First-principles data

| Crystal | Space group | System | Theory | Result |
|---|---|---|---|---|
| C$_8$H$_{10}$Cl$_2$MnN$_4$O$_2$ | C2/c | - | r2SCAN+rVV10 shifted to the HSE06 gap | principal refractive index at 589 nm (24° from a) 1.76; refractive index for 589 nm light polarised parallel to the b-axis 1.76; principal index of refraction at λ = 589 nm with vibration direction 57° from c 1.91 |
| Li$_3$Mg$_5$PbSb$_3$ | R3m | 121Sb Mössbauer spectroscopy | r2SCAN+rVV10 | mean isomer shift δ with respect to InSb 1.83 mm/s |